DFT results

Compound  Case  Functional  Remark  Energy barrier to polarisation reversal, ΔEb [meV per formula unit]
wurtzite-type AlN with zinc substituted on 16.7% and zirconium on 16.7% of the cation sites  (0001) thin film, -3% epitaxial strain, one Al32Zn8Zr8N48 SQS supercell, lowest unconstrained path found for ferroelectric switching of 48 f.u.  r2SCAN+rVV10  not checked against measurements  64.0